gallium(III) nitride, P substituting for N adjacent to a N interstitial, charge 0, spin 1/2, about Cs symmetry, nucleus: Ga with 3 N at 1.92 to 1.97 Å and 1 P at 2.18 Å, 2.18 Å from the atom with the most spin
functional: DD-PBE0 on HSE06 geometries
remark: the isotropic part lacks core polarization
A_iso(⁶⁹Ga): -58.0 MHz
Ga-69 dipolar hyperfine constant A_dip (A∥ = A_iso + 2A_dip): -4.53 MHz

β-gallia (C2/m), Be substituting for Ga adjacent to Ge substituting for Ga, charge +1, spin 1/2, on the Ga site with 4 O at a mean 1.84 Å and the Ga site with 4 O at a mean 1.84 Å, about C1 symmetry, nucleus: Ga with 4 O at 1.84 to 1.87 Å, 3.35 Å from the atom with the most spin
functional: PBEsol on HSE06 geometries
remark: the isotropic part lacks core polarization
A_iso(⁶⁹Ga): -13.8 MHz
Ga-69 dipolar hyperfine constant A_dip (A∥ = A_iso + 2A_dip): 0.30 MHz